Simulation summary

Na2LiSn (P63/mmc), (10-10) surface, 8.7 Å film
functional: DFT-LDA
work function: 3.01 eV

SnO, point defect In_Sn in a sheet, doped with 12.5% indium
functional: DFT (PBEsol)
work function: 4.70 eV

C49 TiSi2 (001) surface, 8.9 Å thick film
functional: DFT-LDA
work function: 4.71 eV
lab value: TiSi2 (Fddd): work function = 4 eV

D023 Al3Hf (100) surface, 9.8 Å thick film
functional: DFT-LDA
work function: 4.47 eV

CaPd2Si2 (I4/mmm), (100) surface, 4.2 Å film
functional: DFT-LDA
work function: 4.10 eV

Ni2YGe2 (100) surface (I4/mmm), 8.1 Å thick film
functional: DFT (PBE)
work function: 4.22 eV

ordered Zr0.5Ti0.5N (010) surface (Pmmn), 8.8 Å thick film
functional: r2SCAN meta-GGA
work function: 2.25 eV

AlMoTiC (11-20) surface (P-3m1), 7.6 Å thick film
functional: DFT (PBEsol)
work function: 3.70 eV

TiNbO4 (I-4m2), (100) surface, 3.9 Å film
functional: r2SCAN+rVV10
work function: 3.84 eV

GaNiRuTi (110) surface (P4mm), 8.7 Å thick film
functional: DFT (PBEsol)
work function: 4.60 eV

TaTiHfN3 (11-20) surface (P3m1), 7.7 Å thick film
functional: DFT-LDA
work function: 3.89 eV

ZnSiN2 (R-3m), (11-20) surface, 4.2 Å film
functional: DFT (PBEsol)
work function: 4.51 eV